DFT results

We ran r2SCAN meta-GGA on thallium actinium bismuth oxide (TlAcBi<sub>2</sub>O<sub>6</sub>) (No. 146) and found that its CBM effective mass is 3.10 mₑ. When Nd<sub>4</sub>O<sub>4</sub>Se<sub>3</sub> (No. 38) is calculated with r2SCAN meta-GGA, the CBM effective mass is 0.26 mₑ.